Computed values

* C19H15BrO3 (P-1): r²SCAN with spin–orbit coupling magnitude of the valence-band spin splitting 0.00 meV, spin-splitting parameter α of the valence band 0.00 eV Å, spin splitting Δ_CB 0.00 meV, spin-splitting coefficient α_CB 0.00 eV Å
* monoclinic Ca2LaO6Ta (Pc): r²SCAN with spin–orbit coupling magnitude of the valence-band spin splitting 1 meV, spin splitting Δ_CB 0.00 meV